Computed values

bulk ZnTe (F-43m) in which 3.12% of the zinc sites are occupied by aluminum (impurity density 5.6×10²⁰ cm⁻³) (periodic array of neutral dopants, at the undoped r2SCAN+rVV10 lattice, no spin-orbit coupling) was studied in TASK on r2SCAN geometries (remark: the same calculation in HSE06 missed its lab check; the sampled k-points may miss some valleys), where its optical band gap widening (undoped host, same electron concentration, jellium background) equals 0.506 eV, its electron effective mass from the plasma frequency (undoped host in jellium, same n) equals 0.269 m_0 and its unscreened plasma frequency of the undoped host with the same number of electrons in a jellium background equals 1.69 eV.
AlF2I* → AlFI* + F* on the Al-terminated NiAl(100) surface was studied in harmonic transition-state theory on r2SCAN+rVV10//rev-vdW-DF2 (remark: the same calculation in rev-vdW-DF2 missed its lab check on barriers), where its log10(k1/s⁻¹), forward step, T = 200 °C equals 6.5, its log10(k1/s⁻¹), forward step, T = 300 °C equals 7.6, its log10(k1/s⁻¹), forward step, T = 400 °C equals 8.5, its 300 °C reverse rate constant per site at unit coverages, log10(k/s⁻¹) equals 9.0 and its log10 of the reaction probability per gas-surface collision at 300 °C equals 0.0.
An O atom (in C4H10O2P; bonded to H and P, and to W of the surface) of reacted BuPO3H2 (split into C4H10O2P (on W) and OH (on W)) on bare W(110) slab (coverage 0.67 per nm²) was studied in PBEsol ΔSCF on r2SCAN+rVV10 geometries (remark: not checked against measurements; other products may be lower), where its core-level O 1s binding-energy shift (relative to O bonded to H and P in gaseous BuPO3H2, after adding the adsorbate-free surface's work function) equals -1.47 eV.
Within r2SCAN+rVV10, Cl-covered diamond(100) at 11.9 Cl atoms/nm², starting from the clean (2×1) symmetric-dimer surface (1.01 nm² cell) (remark: from a provisional projection; r2SCAN+rVV10's magnetism here may be an artefact) is found to have an ICOHP(Cl-C), mean for added Cl bonded to 1 C of -8.62 eV and a mean ICOBI per Cl–C bond, added Cl with 1 C neighbours of 0.99.
the aqueous oxidation of the Si-H bond of Si(SiH3)3-H (a cluster model of silicon) by HO2⁻ (6 further explicit waters, etchant at 1 mol/L, one-step oxidation) was studied in ωB97M-V/SMD//B3LYP-D4 (remark: this method missed its lab check; probably too high, as this functional overestimates saddles with a long O-O bond), where its ΔG‡ relative to separated reactants (Si-O and H-O forming, Si-H and O-O breaking, 25 °C) equals 102.0 kJ/mol.
Within r2SCAN on PBEsol geometries, magnesium atoms randomly occupying titanium lattice sites in TiSi2 (Fddd, No. 70) (11.9 per 100 lattice sites, or 36% of the Ti sites) is found to have a N(EF) of 0.38 states/(eV atom).
The etch step CHF3(g) → CF2 (near the surface, with no covalent bond to it) + F (on 1 Al) + H (on 1 O) (CHF3 breaking its C-F bond) on bare a-Al2O3 (1.11 nm² cell) was studied in rev-vdW-DF2//r2SCAN+rVV10 (remark: not checked against measurements; one patch of a glass that a learned potential made), where its E_ads of the reactant (negative if bound) equals -0.53 eV and its ΔE_rxn from isolated reactants to product equals -0.24 eV.
A vacancy of O next to interstitial H in monoclinic HfO2 (P21/c) (on the O site with 4 Hf neighbours at a mean 2.20 Å, net spin 1 μB at charge 0 and 0 μB at charge -1, in a metastable form at charge 0) was studied in DD-r2SCAN + one-dimensional multiphonon theory with HSE06 coupling (remark: one charge is never the lowest (negative U); one vibration describes it poorly; other routes probably dominate; such values missed their lab check badly, and real capture can be far faster), where its direct MPE electron capture cross section at 300 K (initial charge 0) equals 4e-17 cm².
Within HSE06, Pt on the Ga site in ZB GaAs (charge 0, spin 3/2, about Td symmetry, nucleus: As with 4 Ga at 2.45 to 2.46 Å, 6.18 Å from the atom with the most spin, mean of 12 alike) (remark: the ground state is unsure) is found to have a CQ(⁷⁵As) of 5.71 MHz, an electric field gradient asymmetry parameter of 0.03, a net spin within the atom's Voronoi cell of 0.030 electrons, a PAW-sphere s spin population of the atom of 0.002 electrons and a p-orbital spin population in the atom's PAW sphere of 0.016 electrons.
Within RPBE//r2SCAN+rVV10, I-covered Si(100) at 3.4 I atoms/nm², starting from the clean p(2×2) buckled-dimer surface (1.18 nm² cell) (remark: r2SCAN+rVV10 missed its lab check on level shifts) is found to have a ΔV_vac relative to the unmodified surface, referenced to the bulk-like potential in the slab interior of 0.14 eV.
the second intermediate in the aqueous cleavage of the Si-O bond of Si(OSiH3)2(O⁻)-OSiH3 (a cluster model of SiO2 in an alkali) by water (helped by H3PO4) (3 further explicit waters, etchant at 1 mol/L, associative path; at this point: adduct) was studied in ωB97M-V/SMD//B3LYP-D4, where its WBI of the Si–O bond to the leaving group equals 0.49, its central Si atomic charge (IAO) equals 1.85 e and its IAO atomic charge on the departing O atom equals -0.98 e.
N2O adsorbed on bare Ni(111) (coverage 1.20 per nm², intact) was studied in r2SCAN+rVV10 (remark: this method missed its lab check; at best metastable, as a reacted form is lower in r2SCAN+rVV10), where its binding energy to the surface (negative if bound) equals -0.91 eV.
Within r2SCAN+rVV10, a single hafnium adatom on a bare TaC(100) surface is found to have a shortest interatomic distance to C at the equilibrium adsorption site (lowest in energy) of 2.04 Å, an elevation above the unadsorbed surface's outermost atom at the energetically lowest site of 1.98 Å, a Bader charge q in the most favorable site of 0.67 e and an adatom spin moment magnitude (Hirshfeld) at the preferred adsorption site of 0.74 μB.
Te on S's site beside a vacancy of S in the same plane in free-standing monolayer 2H-MoS2 was studied in HSE06 (remark: a lower bound, as the guest's own compounds aren't counted; not checked against measurements), where its uncharged-defect formation energy (Mo-rich, μ_Te from solid Te) equals 0.99 eV and its uncharged-defect formation energy (S-rich, μ_Te from solid Te) equals 3.91 eV.
Within detailed balance with unit sticking on rev-vdW-DF2, vtms adsorbed on Al/Cu-terminated θ-CuAl2(101) (vtms: vinyltrimethylsilane, SiC5H12) (remark: this method missed its lab check on binding energies) is found to have a log₁₀ of the desorption rate coefficient in s⁻¹ at 200 °C of 8.9, a log₁₀ of the desorption rate coefficient in s⁻¹ at 300 °C of 10.5 and a log₁₀ of the desorption rate coefficient in s⁻¹ at 400 °C of 11.5.
Within LAK on r2SCAN geometries, the O atom (of those within 4 Å) whose 1s level changes most at an O vacancy holding one H (charge -1; with two electrons trapped on metals) in amorphous In-Ga-Zn oxide (In:Ga:Zn = 10:1:1) (remark: such values missed their lab check; a learned potential made the glass; most sites may ionize in a larger cell; some sites aren't minima in HSE06; some sites include a lasting rearrangement of the glass; most sites are probably less stable than at charge +1) is found to have a mean magnitude of the ¹⁷O quadrupolar coupling constant C_Q over 23 sites of 3.35 MHz, an unsigned ¹⁷O QCC (C_Q), min. over 23 sites of 0.58 MHz, a maximum magnitude of the ¹⁷O quadrupolar coupling constant C_Q over 23 sites of 5.77 MHz, a 1σ spread in the magnitude of C_Q(¹⁷O) across 23 sites of 1.48 MHz, a mean absolute ¹⁷O NQCC (C_Q) for the 4 sites with a first coordination shell of 2 In and 1 Ga of 4.64 MHz and a mean absolute ¹⁷O NQCC (C_Q) for the 4 sites with a first coordination shell of 2 In and 1 Zn of 4.07 MHz.
a near-interface carbon interstitial in SiO2/Si(001) model 2 (1.3 Å into the Si from interface 1, bonded to 3 Si at charge +1, bonded to 3 Si at charge -2) was studied in HSE06 (remark: one site in one model; one charge is only metastable; this method missed its lab check; includes rebonding), where its defect level for the vertical transition from charge -1 to 0, measured from the silicon valence band edge equals 0.85 eV, its reorganization energy in the final charge state, q = -1 → 0 equals 0.60 eV and its ΔQ between the relaxed geometries of charge states 0 and -1 equals 6.7 amu^½ Å.
An O atom (bonded to 4 Zn; 3.91 Å from the defect) at an O vacancy holding one H (charge -1; as H on metal; the missing O was bonded to 1 Ga and 3 Zn; nearest metals Ga at 1.6 Å, Zn at 1.8 Å, Zn at 2.1 Å, Zn at 2.7 Å and Ga at 3.2 Å) in amorphous ternary oxide containing gallium and zinc in a mole ratio of 1 to 5 was studied in HSE06 on r2SCAN geometries (remark: such values missed their lab check; a learned potential made the glass; metals trap two of the electrons, and in HSE06 such forms are almost never as stable as charge +1), where its ¹⁷O quadrupolar coupling constant C_Q equals -2.19 MHz.
Within HSE06 on r2SCAN geometries, an In atom (bonded to 5 O; 2.68 Å from the defect) at interstitial H (charge +1; as a hydroxyl; nearest metals In at 2.7 Å, In at 2.7 Å, In at 2.8 Å, In at 2.9 Å and In at 3.0 Å) in amorphous ternary oxide containing indium and gallium in a mole ratio of 3 to 1 (remark: such values missed their lab check, which had only other elements; a learned potential made the glass; includes a lasting rearrangement of the glass) is found to have a ¹¹⁵In nuclear quadrupole coupling constant (C_Q) of 190 MHz.
Within rev-vdW-DF2 on r2SCAN+rVV10 geometries, the reaction Si-C + CH3OH → Si-OCH3 + H-C of one molecule with one Si-C bond in amorphous SiC:H with a hydrogen content of 42 at.% (simulation cell Si40C44H60) (at one 1.91 Å bond picked for a low transition state, with the attacked Si bonded to 1 H and 3 C, and the leaving C to 1 H and 3 Si at angles of 101°, 103° and 131° to the bond) (remark: barely checked against measurements; the glass is a bond-switching model; probably about 0.2 eV too low, to judge by coupled cluster on molecules) is found to have a saddle-point energy (isolated molecule + pristine glass taken as zero) of 1.41 eV and a ΔE‡ relative to the molecule's lowest minimum beside the bond of 0.99 eV.
Within binary-encounter-Bethe (BEB) theory on G0W0 levels//ωB97X-D3(BJ), gaseous BF (name: boron monofluoride) (remark: not checked against measurements) is found to have a total electron ionization cross section at 100 eV of 2.89 Å², a total electron ionization cross section at 200 eV of 2.45 Å², a total electron ionization cross section at 500 eV of 1.54 Å² and a total electron ionization cross section at 1000 eV of 0.961 Å².
The band of the C-H stretch of CH3 bonded to Mo (one mode per cell) at the reacting site after the step O-MoCl4* + AlMe3 → O-MoMeCl3* + AlMe2Cl (earlier: MoCl5 binds at O-H and loses Cl as HCl) on (101) surface of α-cristobalite SiO2 with 4.9 Q³ silanols/nm² (1.6 nm² cell) was studied in r2SCAN+rVV10 (remark: not checked against measurements; the product may have lower forms), where its per-cell infrared absorption intensity for light polarized normal to the surface equals 0.4 km/mol.
the reaction NH3* → NH2* + H* on Ru(0001) precovered with 1.3 cod per nm² (1.59 nm² cell, cod: 1,5-cyclooctadiene) was studied in RPBE//rev-vdW-DF2 (remark: the clean surface's cell may differ in width), where its change in transition-state energy from the clean surface, with both energies relative to the gas equals 0.18 eV.
Within r2SCAN, an O atom (bonded to 1 In and 2 Ga; 3.41 Å from the defect) at interstitial H (charge +1; as a hydroxyl; nearest metals Ga at 2.3 Å, Ga at 2.5 Å, Ga at 2.6 Å, Ga at 3.0 Å and Ga at 3.2 Å) in amorphous ternary oxide containing indium and gallium in a mole ratio of 1 to 5 (remark: such values missed their lab check; a learned potential made the glass) is found to have a ¹⁷O quadrupolar coupling constant C_Q of 4.13 MHz and a quadrupolar asymmetry parameter ηQ of 0.88.
Within PBEsol ΔSCF on r2SCAN+rVV10 geometries, a surface Al atom (bonded to 3 N, and to 2 F of the adsorbate; 1.6 Å below the adsorbate-free surface's top heavy atom) beside reacted WF6 (turned into F6OW (with O from the slab, on Al)) on AlN(10-10) with one OH on each surface Al atom and one H on each surface N atom (coverage 1.08 per nm²) (remark: its lab check passed, but had no case like this; the surface is metastable, as it has a lower form; other products may be lower) is found to have an Al 2p3/2 chemical shift referenced to the substrate's own Al 2p3/2 line of 0.88 eV.
The band of the Ge-Si stretch of SiH3 bonded to Ge (one mode per cell) at the reacting site after the step SiH4(g) → SiH3* + H* (at the two atoms of one dimer (bare Ge and bare Ge)) on Ge(001)-(2×1) slab with the remaining surface sites passivated by chlorine (2.6 nm² cell) was studied in r2SCAN+rVV10 (remark: the product may have lower forms), where its band position (harmonic approximation) equals 341 cm-1 and its vibrational wavenumber in the harmonic approximation with hydrogen exchanged for deuterium equals 330 cm-1.
An O atom (bonded to 3 In and 1 Zn; 2.76 Å from the defect) at an O vacancy holding one H (charge -1; as H on metal; the missing O was bonded to 3 In; nearest metals In at 1.7 Å, In at 1.9 Å, In at 2.2 Å, In at 3.3 Å and In at 3.7 Å) in amorphous ternary oxide containing indium and zinc in a mole ratio of 2 to 1 was studied in r2SCAN (remark: not checked against measurements; a learned potential made the glass; it may ionize in a larger cell; metals trap two of the electrons, and in HSE06 such forms are almost never as stable as charge +1; without the cell's charged background, about 0.2 eV higher per unit of positive charge; with the core hole its sign may differ), where its initial-state O 1s core-level binding energy shift relative to the O average in the defect-free film equals 0.69 eV and its defect-induced initial-state shift in the O 1s binding energy of the same atom equals -0.09 eV.
Within DD-PBE0 on HSE06 geometries, a defect pair of Li on the Ga site and a Li interstitial in wurtzite GaN (P6_3mc, No. 186) (charge +1, spin 1, about Cs symmetry, nucleus: Li with 3 N at 1.96 to 2.04 Å, 1 Li at 2.09 Å and 4 Ga at 2.43 to 2.63 Å, part of the defect, 1.96 Å from the atom with the most spin) is found to have an a_iso(⁷Li) of 4.12 MHz, a ⁷Li dipolar hyperfine coupling T (A∥ = a_iso + 2T) of 1.92 MHz, a quadrupole coupling constant χ(⁷Li) of -0.26 MHz and a net spin within the atom's Voronoi cell of 0.029 electrons.
Within PW6B95-D3(BJ)//ωB97X-D3(BJ), an intermediate local minimum on the PES of the gas-phase insertion TiF4 + GeH2 → Ti(GeH2F)F3 (singlet, with both the old and the new bonds, off the path) (remark: not checked against measurements) is found to have an enthalpy at 298 K with respect to the infinitely separated reactants of -70.7 kJ/mol.
Within r2SCAN+rVV10//rev-vdW-DF2, the Hf(NH)Br3 adsorbate on the Hf/N-terminated HfN(100) facet (remark: the same calculation in rev-vdW-DF2 missed its lab check) is found to have a formation energy relative to Hf(s), HBr(g), NH3(g) and H2(g) of -10.12 eV.
An O atom (bonded to 2 Ga and 1 Zn at 1.84 to 1.99 Å) in amorphous Ga-Zn oxide (Ga:Zn = 5:1) (defect-free, quenched sample 4) was studied in r2SCAN with semicore states (remark: such values missed their lab check; a learned potential made the glass), where its ¹⁷O quadrupolar coupling constant C_Q equals 6.15 MHz.
Within PBEsol on r2SCAN geometries, Ru_i in amorphous WO3 (mean over cells' lowest sites) (remark: not checked against measurements; a learned potential made the glass) is found to have a (3+/4+) thermodynamic transition level above the valence band edge of 1.37 eV.